First-principles data

## Mg14GaSn (space group Amm2), neutral Mg interstitial, 32-atom cell
DFT-r2SCAN results
maximum displacement of a host atom from its unrelaxed position: 2.034 Å

## rhombohedral Zr2S3 (space group R-3, No. 148), H_{i}^{0}, 40 atoms per supercell
DFT-r2SCAN results
maximum displacement of a host atom from its unrelaxed position: 0.240 Å

## monoclinic CaAg2Cu9 (space group C2/m, No. 12), O_{i}^{0}, 36 atoms per supercell
DFT-r2SCAN results
maximum displacement of a host atom from its unrelaxed position: 0.273 Å

## rhombohedral Mg2RhBiO6 (space group R3, No. 146), Mg_{i}^{0}, 40 atoms per supercell
DFT-r2SCAN results
maximum displacement of a host atom from its unrelaxed position: 0.413 Å

## RbHgGaF6 (space group P312), neutral He interstitial, 27-atom cell
DFT-r2SCAN results
maximum displacement of a host atom from its unrelaxed position: 0.051 Å

## trigonal Hf2ZrNb2S10 (space group P3m1, No. 156), Li_{i}^{0}, 45 atoms per supercell
r2SCAN+D3(BJ) results
maximum displacement of a host atom from its unrelaxed position: 0.200 Å

## hexagonal Ta2V3Sn (space group P63/mmc, No. 194), H_{i}^{0}, 36 atoms per supercell
DFT-r2SCAN results
maximum displacement of a host atom from its unrelaxed position: 0.127 Å

## cubic RhZn7 (space group Fm-3m, No. 225), C_{i}^{0}, 32 atoms per supercell
DFT-r2SCAN results
maximum displacement of a host atom from its unrelaxed position: 0.201 Å

## tetragonal Sc2FeAl4Si2 (space group I4/mmm, No. 139), Ar_{i}^{0}, 36 atoms per supercell
DFT-r2SCAN results
maximum displacement of a host atom from its unrelaxed position: 0.231 Å

## orthorhombic Sr6IrRh (space group Amm2, No. 38), V_{Sr}^{0} (site 4 of 4), 24 atoms per supercell
DFT-r2SCAN results
maximum displacement of a host atom from its unrelaxed position: 0.750 Å

## Cu2ZnSnS4 (space group P-42c), neutral Zn interstitial, 32-atom cell
DFT-r2SCAN results
maximum displacement of a host atom from its unrelaxed position: 3.234 Å

## rhombohedral Hf3Zr3NbN8 (space group R-3m, No. 166), Hf_{i}^{0}, 30 atoms per supercell
DFT-r2SCAN results
maximum displacement of a host atom from its unrelaxed position: 0.188 Å